Compound & System & Method & Remark & Result \\
\hline
amorphous oxide of In and Ga in the atomic ratio 1:2 & O atom (bonded to 3 In and 1 Ga at 1.88 to 2.51 Å), melt-quench model no. 3, without defects & r2SCAN with semicore states & such values missed their lab check; a learned potential made the glass; the sign means little, as η is near 1 & ¹⁷O quadrupolar coupling constant C_Q -1.92 MHz \\
amorphous oxide of In and Ga in the atomic ratio 1:1 & O atom (bonded to 2 In and 1 Ga; 2.76 Å from the defect) at interstitial H (charge -1; as a hydroxyl; nearest metals Ga at 2.3 Å, Ga at 2.6 Å, In at 2.6 Å, Ga at 2.7 Å and In at 2.7 Å) & HSE06 on r2SCAN geometries & such values missed their lab check; a learned potential made the glass; metals trap two of the electrons, and in HSE06 such forms are almost never as stable as charge +1; includes a lasting rearrangement of the glass & ¹⁷O quadrupolar coupling constant C_Q 6.14 MHz \\
amorphous In-Ga-Zn-O (In:Ga:Zn = 1:4:1) & O atom (neighbours Zn at 1.93 Å (which has 5 O), Zn at 1.95 Å (4 O), Ga at 2.05 Å (5 O), In at 2.47 Å (4 O); 3.47 Å from the defect) at an O vacancy (charge 0; the missing O was bonded to 1 In, 1 Ga and 1 Zn; nearest metals Ga at 1.5 Å, In at 1.8 Å, Zn at 2.5 Å, Ga at 3.3 Å and Ga at 3.5 Å) & LAK on r2SCAN geometries & such values missed their lab check; a learned potential made the glass & ¹⁷O quadrupolar coupling constant C_Q -2.38 MHz; EFG tensor asymmetry 0.77 \\
amorphous In-Ga-Zn-O (In:Ga:Zn = 2:1:1) & O atom (bonded to 1 In, 2 Ga and 1 Zn; 3.44 Å from the defect) at an O vacancy with one H 3.1 Å away (charge -1; as H on metal; the missing O was bonded to 1 Ga and 2 Zn; the metals nearest to the vacant site are Zn at 1.6 Å, Ga at 1.6 Å, Zn at 2.2 Å, Zn at 2.6 Å and In at 3.3 Å) & r2SCAN meta-GGA & such values missed their lab check; a learned potential made the glass; the structure isn't a minimum in HSE06; it may ionize in a larger cell; metals trap two of the electrons, and in HSE06 such forms are almost never as stable as charge +1; the sign means little, as η is near 1 & ¹⁷O quadrupolar coupling constant C_Q 3.73 MHz; EFG tensor asymmetry 0.93 \\
amorphous In-Ga-Zn-O (In:Ga:Zn = 1:1:2) & O atom (bonded to 1 In, 1 Ga and 1 Zn; 3.85 Å from the defect) at interstitial H (charge -1; as a hydroxyl; nearest metals Ga at 2.3 Å, Zn at 2.4 Å, In at 3.0 Å, Ga at 3.1 Å and In at 3.1 Å) & LAK on r2SCAN geometries & such values missed their lab check; a learned potential made the glass; it may ionize in a larger cell; metals trap two of the electrons, and in HSE06 such forms are almost never as stable as charge +1 & ¹⁷O quadrupolar coupling constant C_Q 3.50 MHz \\
amorphous In-Ga-Zn-O (In:Ga:Zn = 4:1:1) & O atom (bonded to 4 In; 3.70 Å from the defect) at an O vacancy (charge +2; the missing O was bonded to 3 In; nearest metals In at 2.3 Å, In at 2.5 Å, In at 2.8 Å, In at 3.0 Å and In at 3.1 Å) & r2SCAN meta-GGA & such values missed their lab check; a learned potential made the glass & ¹⁷O quadrupolar coupling constant C_Q -2.37 MHz; EFG tensor asymmetry 0.82 \\
amorphous In-Ga-Zn-O (In:Ga:Zn = 3:2:1) & O atom (bonded to 1 In and 2 Ga; 2.94 Å from the defect) at an O vacancy (charge +2; the missing O was bonded to 4 In; nearest metals In at 2.4 Å, In at 2.4 Å, In at 2.6 Å, In at 2.7 Å and Ga at 3.3 Å) & r2SCAN meta-GGA & such values missed their lab check; a learned potential made the glass; includes a lasting rearrangement of the glass & ¹⁷O quadrupolar coupling constant C_Q 5.68 MHz; EFG tensor asymmetry 0.67 \\
amorphous In-Ga-Zn-O (In:Ga:Zn = 2:1:2) & O atom (bonded to 2 In and 1 Zn; 2.97 Å from the defect) at interstitial H (charge +1; as a hydroxyl; nearest metals Zn at 2.5 Å, In at 2.6 Å, In at 2.7 Å, Zn at 2.9 Å and In at 3.1 Å) & HSE06 on r2SCAN geometries & such values missed their lab check; a learned potential made the glass & ¹⁷O quadrupolar coupling constant C_Q -6.35 MHz \\
amorphous oxide of Ga and Zn in the atomic ratio 1:5 & O atom (bonded to 1 Ga and 3 Zn; 2.66 Å from the defect) at an O vacancy holding two H (charge 0; as two H on metals; the missing O was bonded to 4 Zn; nearest metals Zn at 2.0 Å, Zn at 2.1 Å, Zn at 2.4 Å, Zn at 2.8 Å and Zn at 2.9 Å) & r2SCAN meta-GGA & such values missed their lab check; a learned potential made the glass; includes a lasting rearrangement of the glass & ¹⁷O quadrupolar coupling constant C_Q 2.79 MHz; EFG tensor asymmetry 0.77 \\
amorphous In-Ga-Zn oxide (In:Ga:Zn = 1:3:2) & O atom (bonded to 1 Ga and 3 Zn; 2.76 Å from the defect) at interstitial H (charge -1; as a hydroxyl; nearest metals Zn at 2.4 Å, Ga at 2.4 Å, In at 2.7 Å, Zn at 2.8 Å and Zn at 2.8 Å) & r2SCAN meta-GGA & such values missed their lab check; a learned potential made the glass; metals trap two of the electrons, and in HSE06 such forms are almost never as stable as charge +1 & ¹⁷O quadrupolar coupling constant C_Q -2.05 MHz; EFG tensor asymmetry 0.81 \\
amorphous oxide of In and Zn in the atomic ratio 1:3 & O atom (bonded to 3 In and 1 Zn; 3.13 Å from the defect) at interstitial H (charge -1; as H on metal; nearest metals Zn at 1.7 Å, Zn at 1.8 Å, Zn at 2.4 Å, Zn at 3.0 Å and Zn at 3.3 Å) & LAK on r2SCAN geometries & such values missed their lab check; a learned potential made the glass; it may ionize in a larger cell; usually not the lowest form at this charge & ¹⁷O quadrupolar coupling constant C_Q 1.95 MHz \\
amorphous oxide of In and Zn in the atomic ratio 1:5 & O atom (bonded to 4 Zn; 3.79 Å from the defect) at an O vacancy holding two H (charge 0; as two H on metals; the missing O was bonded to 2 In and 2 Zn; nearest metals Zn at 2.1 Å, Zn at 2.1 Å, In at 2.2 Å, In at 2.8 Å and Zn at 3.2 Å) & HSE06 on r2SCAN geometries & such values missed their lab check; a learned potential made the glass & ¹⁷O quadrupolar coupling constant C_Q -1.78 MHz \\